According to LDA, TlGeF2Br (P21/m) has an electron effective mass m* of 0.62 m_e.

According to HSE06, the (11-20) surface of CdZn2Se2Te (P3m1) (4.2 Å film) has a specific surface energy of 0.2 J m⁻².

At the r2SCAN level, Bi(Ti) in monoclinic Ti2UO6 (C2/m) (1 out of 8) (remark: doubtful: it includes the strain energy of another functional's geometry) shows a ΔE_sub of 6.5 eV.

According to PET-OMat-S+D3(BJ) (machine-learned potential), orthorhombic TiMg2GeN4 (Pmn21) has a bulk elastic modulus of 147 GPa.